DFT results

K2CaCdSb2 (P-4m2, tetragonal) (-1.2% uniaxial strain along [100]) was studied in DFT-HSE06, where its computed E_g equals 1.27 eV.
Within r2SCAN+rVV10+SOC, SrAuZn2Sn (Imm2, orthorhombic) is found to have an E_form of -0.47 eV atom⁻¹.
Pd5Zn2Cu (I4/mmm, tetragonal) (on the lattice of Pd5Au2Cu) was studied in DFT-r2SCAN, where its intrinsic resistivity at 300 K equals 15.5 micro-ohm cm.
HgO (R3m) was studied in DFT-PBEsol (remark: without LO-TO splitting), where its ω_max(Γ) equals 308 cm-1.
W5Mo4 (I4/mmm) was studied in EAM (force field) (remark: without LO-TO splitting), where its ω_max(Γ) equals 252 cm-1.
Gd3RhZn2 (P4/mmm, tetragonal) was studied in DFT-r2SCAN, where its K_0 equals 73 GPa.
Pb5HgSe6 (C2/m) was studied in DFT (LDA), where its mean atomic volume equals 26.3 Å3/atom.
Within DFT-PBEsol, TiTe (Pnma) is found to have a softest optical mode frequency at q = 0 (negative if unstable) of 83.91 cm-1.
Within MACE-MPA-0 (machine-learned potential), Nb2VMn3 (P4/mmm, tetragonal) (+3% biaxial strain in the (110) plane) (remark: without LO-TO splitting) is found to have an ω_max(Γ) of 259 cm-1.
Fr2CuAgS3O (Cm) was studied in DFT-HSE06 (remark: doubtful: the cell and its end members may not have kept one structure), where its excess enthalpy over a mechanical mixture of Amm2 Fr2CuAgO4 and Amm2 Fr2CuAgS4 equals 28.39 meV/atom.
Ta2NbSi3C6 (P3m1, trigonal) was studied in DFT-PBEsol, where its softest optical mode frequency at q = 0 (negative if unstable) equals 40.27 cm-1.
Zr2Sb2S (I4/mmm, tetragonal) was studied in DFT-PBEsol, where its E_form equals -0.46 eV atom⁻¹.